Calculated properties

Gd3Au5O12 (C2/c, #15); r2SCAN; B0: 129 GPa
Na6MnO4 (P63mc); r2SCAN; B0: 59 GPa
CaBiFeTiO6 (R3, #146); r2SCAN+U; B0: 144 GPa
ordered Ge0.5Si0.5C (Pmc21, #26); r2SCAN; B0: 209 GPa
Ni2Ir2Pt (C2/m, #12); r2SCAN; B0: 275 GPa
TaZn2Ga (P4/mmm, #123); r2SCAN; B0: 148 GPa
Ti4V3Co (Im-3m, #229); r2SCAN; B0: 117 GPa
Ni5CoS4 (C2, #5); PBEsol; B0: 155 GPa